compound; symmetry; system; functional; remark; result
rhombohedral UCaO4; -; neutral missing U atom, 24-atom cell; M06-SX; -; "computed gap between filled and empty levels 0.000 eV; net spin moment of the cell 6 μB; largest spin moment on one atom 0.810 μB"
cubic GaSb; -; Ta substituting for Ga, 6.25% Ta; PBE0; -; "net spin moment of the cell 2 μB; largest spin moment on one atom 1.283 μB"
NiTi; Pnma; (001) surface, 10.1 Å film; PET-OMat-S (machine-learned potential); -; surface energy 2.01 J/m2
(001)-oriented wolframite-type FeMoO4 surface; P2/c, no. 13; 7.3 Å film; DFT-r2SCAN; -; ionization energy 5.88 eV
SnPb5SeTeS4; Pm, no. 6; -; AM05; doubtful: it includes the strain energy of another functional's geometry; energy of mixing from SnPb5SeTe5 and SnPb5SeS5 in the Pm structure 24.40 meV/atom
(110)-oriented Sc2Au3Ag surface; P4mm, no. 99; 5.0 Å film; r²SCAN+SOC; doubtful: it includes the strain energy of another functional's geometry; surface energy 1.17 J/m2
Ta2NbMoSe8; P-6m2, no. 187; Bi substituting for Ta, 25% Bi; optB88-vdW; -; density of states within about 0.4 eV of the Fermi level 0.534 states/eV per atom
MgHgTe2; I-42d, no. 122; -; AM05; -; "computed widest gap near the Fermi level 0.788 eV; computed gap between filled and empty levels 0.788 eV"
RhPtNiAl3; P4mm, no. 99; Pb substituting for Al (next to 5 Al, 4 Ni and 4 Pt), 1 in 12; DFT (LDA); -; density of states within about 0.4 eV of the Fermi level 0.382 states/eV per atom
Y6Si2SbTe3; P-1; -; DFT-r2SCAN; -; density of states within about 0.4 eV of the Fermi level 0.231 states/eV per atom
Ti2Rh; I4/mmm; Fe substituting for Ti, 1 in 18; DFT-PBEsol; -; substitution energy 1.23 eV
AuAgIn; I4mm; (110) surface, 6.7 Å film; DFT-r2SCAN; -; computed band gap 0.00 eV
TiMo2Se6; P3m1, no. 156; As substituting for Se (site 6 of 6), 1 in 24; DFT-HSE06; doubtful: it includes the strain energy of another functional's geometry; substitution energy 1.62 eV
Ca4S3; R-3m; (10-11) surface, 10.2 Å film; r²SCAN+D3(BJ)-ATM; -; surface energy 1.21 J/m2
Ta5Ru; Cmmm, no. 65; -; vdW-DF2; -; density of states within about 0.2 eV of the Fermi level 0.801 states/eV per atom
(11-20)-oriented Ti3AsSe3 surface; P63/m, no. 176; 9.8 Å film; DFT-HSE06; doubtful: it includes the strain energy of another functional's geometry; surface energy 0.91 J/m2
MgNi6Ge6; P6/mmm; (10-11) surface, 7.6 Å film; DFT (LDA); -; density of states within about 0.2 eV of the Fermi level 0.499 states/eV per atom
In4GaP4As; Imm2; (010) surface, 8.2 Å film; DFT-PBEsol; -; ionization energy 5.10 eV
KTlInTiCl6; R3, no. 146; -; DFT-PBEsol; -; volume 28.6 Å³/atom
YBiO3; C2/c, no. 15; As substituting for Bi, 1 in 8; SOGGA; doubtful: it includes the strain energy of another functional's geometry; substitution energy -0.06 eV
(11-20)-oriented Ba2SeTe surface; R-3m, no. 166; 19.0 Å film; HSEsol; -; computed band gap 2.15 eV
BaSr3Zn2; P4mm; (110) surface, 11.1 Å film; DFT-PBEsol; -; surface energy 0.50 J/m2
Nb4AlSnC2; P-6m2, no. 187; Ge substituting for C, 1 in 8; DFT-PBEsol; -; density of states within about 0.4 eV of the Fermi level 0.478 states/eV per atom
Sb4Se3Te3; -; Pb substituting for Sb (site 2 of 4) in a sheet, 1 in 8; DFT-PBEsol; doubtful; work function 5.26 eV
In6HgTe4; P-1; (110) surface, 12.1 Å film; DFT-r2SCAN; -; work function 4.43 eV
(010)-oriented Pd4Ni2Ge2Si surface; Amm2, no. 38; 10.9 Å film; N12; -; density of states within about 0.2 eV of the Fermi level 0.395 states/eV per atom
(0001)-oriented Mg2Ga surface; P63/mmc, no. 194; 7.2 Å film; HSE12; doubtful: it includes the strain energy of another functional's geometry; surface energy 0.62 J/m2
(100)-oriented Mg2Cd3S5 surface; I-4m2, no. 119; 6.1 Å film; HSE12s; -; computed band gap 3.10 eV
TiCu8; I4/mmm; (100) surface, 7.7 Å film; PBEsol+DMFT; -; "largest lasting moment of a d shell in the paramagnet 0.369 μB; largest instantaneous moment of a d shell 1.698 μB; mass enhancement of the quasiparticles 1.128"
Hf4PdGa; P4/mcc; Ag substituting for Pd, 1 in 4; DFT-PBEsol; -; substitution energy 1.61 eV
LaPd2Al3; P6/mmm, no. 191; neutral Pd antisite on the Al site, 36-atom cell; BEEF-vdW; -; density of states within about 0.4 eV of the Fermi level 0.522 states/eV per atom
L21 ScNi2Ga; -; neutral missing Ni atom, 32-atom cell, from the pure elements; DFT (LDA); doubtful: it includes the strain energy of another functional's geometry; formation energy 0.72 eV